LDA on PBEsol geometries gives Ar randomly substituted for Ru in intermetallic RuAl (Pm3̄m) (6% of Ru sites, equivalent to 2.8 per 100 total lattice sites) a density of states at the Fermi level of 0.75 states/(eV atom).